{"compound": "TlAgBiF6", "space_group": "Cmmm", "method": "HSE06", "calculated band gap [eV]": 2.63}
{"compound": "KAgF3 (potassium trifluoroargentate(II))", "space_group": "Pnma, No. 62", "method": "HSE06", "calculated least direct gap [eV]": 2.09}
{"compound": "PuFe2", "space_group": "Fd-3m", "method": "r²SCAN", "shear modulus [GPa]": 19, "Young's modulus [GPa]": 55}
{"compound": "SiO2 (silica)", "space_group": "I-42d, No. 122", "system": "compare: structure", "method": "RPBE against the same structure relaxed again", "energy in RPBE above the lower structure in its try's report [meV per atom]": 262}
{"compound": "AgInCr4S8 thiospinel", "method": "r²SCAN", "net moment [μB per atom]": 0.86}
{"compound": "NaCaYTe3", "space_group": "P3m1, No. 156", "method": "r²SCAN", "density [g/cm³]": 4.56, "energy above competing phases [meV/atom]": 53, "cohesive energy [eV/atom]": 4.00}
{"compound": "RbBC8", "space_group": "P-62m, No. 189", "method": "HSE06", "calculated least direct gap [eV]": 0.65}
{"compound": "BaAg4O3", "space_group": "P-1", "method": "r²SCAN", "calculated band gap [eV]": 0.00}
{"compound": "TaN2 (tantalum dinitride)", "space_group": "P-3m1, No. 164", "method": "r²SCAN", "net moment [μB per atom]": 0.00}
{"compound": "Ca2Gd2O5", "space_group": "C2/m, No. 12", "method": "r²SCAN", "volume [Å³ per atom]": 14.2}
{"compound": "Mn2BeSi3", "space_group": "P4mm", "system": "(111) surface, no spin", "method": "r²SCAN", "remark": "may be polar", "surface energy [J/m²]": 2.54}
{"compound": "ThFe2SiC", "space_group": "Cmcm, No. 63", "method": "r²SCAN", "energy of formation [eV per atom]": -0.43}
{"compound": "Ag2MoS4", "space_group": "I-42m, No. 121", "method": "r²SCAN", "volume [Å³ per atom]": 25.0}
{"compound": "In3As5F12", "space_group": "Cc, No. 9", "method": "HSE06", "calculated least direct gap [eV]": 2.55, "calculated band gap with spin-orbit coupling [eV]": 2.50}
{"compound": "(101)-oriented Mg2NbN3 surface", "space_group": "Cmcm, No. 63", "method": "r²SCAN", "surface energy [J/m²]": 1.59}
{"compound": "(110)-oriented Ag2NiF4 surface", "space_group": "Pbam, No. 55", "method": "r²SCAN", "surface energy [J/m²]": 0.61}